Compound  Symmetry  System  Theory  Result
orthorhombic intermetallic Dy$_{2}$NiSn$_{6}$(041) slab  Cmmm, orthorhombic  without spin polarization  r2SCAN  E$_{surf}$ 0.9 J m⁻²
tetragonal copper oxide (Cu$_{3}$O)  I-4m2, tetragonal  -  r2SCAN  formation energy from the elements -0.3 eV atom⁻¹
AgOsO3  R-3c  -  r2SCAN  G-modulus 81 GPa; Young's modulus E 217 GPa
tetragonal lithium manganese tin oxide (Li$_{2}$MnSnO$_{4}$)  P4$_{1}$, tetragonal  -  r2SCAN+U  crystallographic density D$_{x}$ 4.99 g cm⁻³; energy above the convex hull of competing phases 27 meV atom⁻¹